Simulation summary

| formula | system | functional | kinetic energy of the As along the normal (at 138.56 fs) [eV] | kinetic energy of the As along the normal (at 174.14 fs) [eV] |
|---|---|---|---|---|
| clean In0.5Ga0.5As(110) surface | recoil ejection of As from the surface, θ = 0° kick along the outward normal to As, 7.593 eV, anchored by 2 As-Ga and 1 As-In bonds, 0.18 Å below the highest atom, 1.46 nm² cell, 0 K, single trajectory | r2SCAN molecular dynamics | 0.80 | 0.60 |